DFT results

According to GLLB-SC, Pb2MoWO8 [I-4, #82] has a mean electron mass of 1.63 m_e.

According to PBEsol, Sc3Y2N5 [Immm, #71] has a density of 5.113 g/cm³, a mean distance to the nearest neighbour of 2.272 Å, a lattice constant a of 3.261 Å, a lattice constant b of 4.655 Å, a lattice constant c of 16.38 Å and a mean distance from the Y site to its 6 nearest neighbours of 2.368 Å.

At the PBE level, Ni4GeSi3 [P21, #4] shows a theoretical band gap of 0.00 eV.

At the LDA level, cubic perovskite barium zirconium oxide (+1.5% biaxial strain in the (001) plane, other dimensions held) shows an energy relative to the unstrained cell of 7.924 meV/atom and a mean in-plane stress, positive in tension of 5.972 GPa.

At the rev-vdW-DF2 level, AgBiNCl [R3m, #160] shows a theoretical smallest direct gap of 1.339 eV.

According to PBE+D3(BJ), In3Ga3S2Se4 [Cm, #8] has a theoretical band gap of 0.54 eV.

According to LDA, AuMnSb [P4/nmm] has a net moment of 1.09 μB/atom.

According to PET-OMat-S (machine-learned potential), ZrRuSiN [R3m] (remark: doubtful: it relaxed to a cell whose proportions differ from the given one's by over 8%) has an elastic constant C44 of 41.08 GPa, a Poisson's ratio (Hill average) of 0.425, a longitudinal speed of sound in a polycrystal of 4.783 km/s, a transverse speed of sound in a polycrystal of 1.730 km/s and an elastic Debye temperature of 238.4 K.

According to PBE, CSi7 [R3] (-1.5% uniaxial strain along [11-20]) has a theoretical band gap of 0.00 eV.

According to MACE-MPA-0+D3(BJ) (machine-learned potential), Hf2SnSiO8 [I-4m2, #119] has an elastic constant C44 of 36.61 GPa, a Poisson's ratio (Hill average) of 0.372, a longitudinal speed of sound in a polycrystal of 6.261 km/s, a transverse speed of sound in a polycrystal of 2.829 km/s and an elastic Debye temperature of 413.6 K.

According to PBEsol, PtPdAu2 [P2/m, #10] has a volume of 15.8 Å³/atom.

According to r2SCAN, vacancy-ordered double perovskite cesium chlorostannate has a lattice constant a of 10.48 Å, a density of 3.444 g/cm³, a mean distance to the nearest neighbour of 2.734 Å, a shortest distance from Sn to its first shell of neighbours of 2.455 Å and a longest distance from Sn to its first shell of neighbours of 2.455 Å. Experimentally, it has a = 10.355 Å (K2PtCl6 type).

At the LDA level, CuInW2O8 [P2, #3] shows a theoretical smallest direct gap of 0.685 eV.

At the PET-MAD-S 1.6 (machine-learned potential) level, B1 cadmium monosulfide (at 3 GPa) shows an enthalpy relative to the wurtzite structure of -14.29 meV/atom.

At the MACE-MPA-0 (machine-learned potential) level, Fe7Pt [Cmmm, #65] shows an energy of formation of -0.03 eV/atom.

According to PBEsol, Hf2ZrSiO8 [I-4m2, #119] (-0.75% biaxial strain in the (001) plane) has a mean electron mass of 0.57 m_e.

At the SCAN level, Fe2MnPtB4 [Pm, #6] shows a net moment of 0.68 μB/atom.

According to PBE, Pb2GeSn [R3m] has an energy of formation of 0.22 eV/atom.

According to PBEsol, Pb3Ti2SnO9 [P4mm, #99] has a theoretical band gap of 1.65 eV.

According to r2SCAN+rVV10, Ga2OTeI2 [Pmm2] has a density of states within about 0.2 eV of the Fermi level of 0.124 states/eV per atom.

According to GW (G0W0@PBE), 4H-carborundum [P63mc, #186] (+1.2% shear strain between [11-20] and [1-100]) has a theoretical band gap of 2.97 eV. Experiment gives unstrained SiC (4H, P63mc) a band gap of 3.26 eV (indirect).

According to MACE-MPA-0 (machine-learned potential), VMoN2 [R-3m, #166] has an elastic constant C44 of 112.0 GPa, a Poisson's ratio (Hill average) of 0.340, a longitudinal speed of sound in a polycrystal of 6.958 km/s, a transverse speed of sound in a polycrystal of 3.423 km/s and an elastic Debye temperature of 541.7 K.

At the mBJ level, cubic perovskite potassium trifluoronickelate (+2.4% uniaxial strain along [110]) shows a net moment of 0.00 μB/atom.

According to rVV10, PbSb2S2Te2 [R-3m] has a bulk modulus of 39 GPa.